Computed values

At the HSE06 ΔSCF on r2SCAN+rVV10 geometries level, an N atom (in Cl5H5HfN3Si2; bonded to 2 H and Hf; accepting an H bond from N) of the adsorbed product of the step Hf-N-H* + Si2Cl6 → Hf-N-Si(SiCl3)Cl2* + HCl (earlier: HfCl4 binds at N-H and loses Cl as HCl, then NH3 replaces the grafted group's Cl with NH2, releasing HCl (three times); SiCl3 = trichlorosilyl) on β-Si3N4(0001) with 6.0 NH2 and 6.0 NH per nm² (coverage 0.67 per nm²) (remark: not checked against measurements; the product may have lower forms) shows a core-level N 1s binding-energy shift (relative to N bonded to 3 H in gaseous NH3) of -4.27 eV.